Crystal	Symmetry	Functional	Atomic volume [Å^3/atom]
Ti2MoRu	P2/m	DFT (PBEsol)	14.8
CoNiSi2	Pmc21	PET-OMat-S (machine-learned potential)	11.9